Crystal & Space group & Method & Remark & Result \\
\hline
NiAs-type VTe & P63/mmc & HSE06 & - & calculated band gap 1.09 eV \\
CuHfVO$_5$ (copper hafnium vanadium oxide) & Cmc2$_1$ & r2SCAN & - & largest atomic moment 0.73 μB; magnetisation 0.00 T; lead of parallel spins over the best other order -9 meV per magnetic atom \\
Cr$_2$WSe$_5$ (chromium tungsten selenide) & C2/m & r2SCAN+rVV10 & - & magnetic moment 0.00 μB/atom \\
Al1 Fe5 Ge1 Si3 & R3m & r2SCAN & - & volume 10.6 Å³/atom \\
SnIrS4 & P-1 & r2SCAN+rVV10 & - & magnetic moment 0.00 μB/atom \\
W$_4$Ge$_3$ (tungsten germanide) & P6$_3$/mmc & r2SCAN & - & volume 16.2 Å³/atom \\
Cl2 Mo5 O14 & P2$_1$ & r2SCAN+rVV10 & - & formation energy -1.98 eV/atom \\
Mn$_2$Ge (manganese germanide) & P6$_3$/mmc & r2SCAN & - & bulk modulus 87 GPa \\
indium vanadate & Pbcn & r2SCAN & - & magnetic moment 0.00 μB/atom \\
Ca7La2Sm2O9 & I4/mmm & r2SCAN & 4f moments left out & magnetic moment 0.06 μB/atom \\
AcS2 & P4bm & r2SCAN & - & density 6.28 g/cm³; cohesive energy 5.30 eV/atom \\
LaHfO & Pmma & PET-MAD, harmonic, on a structure that the potential relaxed and DFT didn't & - & lowest optical phonon at Γ (negative if imaginary) by a learned potential 13 cm⁻¹; highest phonon at Γ without the LO shift by a learned potential 355 cm⁻¹; lowest phonon among the waves that double the cell (negative if imaginary) by a learned potential 6 cm⁻¹; most imaginary phonon (negative, or 0 if there is none) by a learned potential 0 cm⁻¹; top of the phonon spectrum by a learned potential 355 cm⁻¹; mean phonon frequency by a learned potential 168 cm⁻¹ \\